Crystal & Symmetry & Functional & Calculated energy gap [eV] \\
\hline
ordered Mg$_{0.25}$Zn$_{0.75}$Se$_{0.75}$Te$_{0.25}$ & P3m1, #156 & AM05 & 0.7 \\
LaTaO$_{4}$ & I4$_{1}$/amd, #141 & PBEsol0 & 6.7 \\